{"compound": "PbCaZr2O6", "space_group": "I-42m", "method": "PBE0", "calculated energy band gap [eV]": 5.36}
{"compound": "4H-germanium", "space_group": "P63/mmc, No. 194", "system": "(0001)-oriented surface, 19.7 Å layer with hydrogen surface passivation", "method": "HSEsol", "calculated energy band gap [eV]": 0.72}
{"compound": "HfTiO4", "space_group": "Pc", "system": "(010) surface, 4.9 Å film", "method": "DFT (LDA)", "calculated energy band gap [eV]": 3.35, "expt.": "HfTiO4 (orthorhombic, Pbcn): optical gap 3.42 eV (nanostructure, nanocrystalline sputtered film, allowed indirect transition, optical transmission)"}
{"compound": "orthorhombic Sr2Si", "space_group": "Pnma", "system": "(010) surface, 10.3 Å film", "method": "HSEsol", "calculated energy band gap [eV]": 0.42}
{"compound": "ordered Mg0.2Zn0.8Te", "space_group": "R3m, No. 160", "system": "(11-20)-oriented surface, d_slab = 8.7 Å", "method": "WC", "calculated energy band gap [eV]": 2.13}
{"compound": "germanium(IV) selenide", "space_group": "I-42d, No. 122", "system": "(110)-oriented surface, d_slab = 12.8 Å", "method": "DFT-HSE06", "calculated energy band gap [eV]": 2.38, "expt.": "bulk GeSe2 (amorphous): optical gap 2.2 eV (optical absorption)"}
{"compound": "RbAgHfTe3", "space_group": "P21/m, No. 11", "system": "(010)-oriented surface, d_slab = 6.2 Å", "method": "PW91", "calculated energy band gap [eV]": 0.00}
{"compound": "aluminum orthophosphate", "space_group": "P21, No. 4", "system": "(001)-oriented surface, d_slab = 4.5 Å", "method": "DFT-HSE06", "calculated energy band gap [eV]": 7.31, "expt.": "bulk AlPO4 (phase not stated): optical gap 8.1 eV"}